Calculated properties

compound  space group  functional  enthalpy of formation [eV/atom]
tetragonal Co₄Ni₆CuAg  I4/mmm  PBEsol  0.06